Simulation summary

Within WC, FeIn in P6/mmm (spins up-up-down) is found to have an electronic DOS in a window of about ±0.2 eV centered on the Fermi energy of 1.563 states/eV per atom, a spin polarization near E_F of -0.60 %, a largest on-site spin moment of 1.942 Bohr magnetons and an energy relative to the FM-initialized state of 261.1 meV per Fe atom.